crystal & space group & system & method & remark & result \\
\hline
Lu$_{3}$AlO$_{6}$ & Cmc2$_{1}$ & ε$_{biax}$ = +3.6% in the (100) plane, all other strains zero & DFT-r2SCAN & - & strain energy per atom 34.90 meV per atom; mean in-plane normal stress in the tension-positive convention 12.28 GPa \\
Pd$_{10}$InHgSe$_{2}$ & I4/mmm & (001) biaxial strain, ε = +2% & PET-MAD-S 1.6 (machine-learned potential) & - & strain energy per atom 4.953 meV per atom; mean in-plane normal stress in the tension-positive convention 2.325 GPa \\
HgPb$_{3}$Se$_{2}$Te$_{2}$ & Cmmm & (010) biaxial strain, ε = -1.2% & DFT-PBEsol & doubtful & strain energy per atom 3.672 meV per atom \\
Ru$_{2}$NiAl$_{3}$ & P4/mmm & ε_[001] = -1.6%, uniaxial & MACE-MPA-0 (machine-learned potential) & - & strain energy per atom 3.272 meV per atom; stress along the uniaxial loading direction (positive for tension) -5.128 GPa \\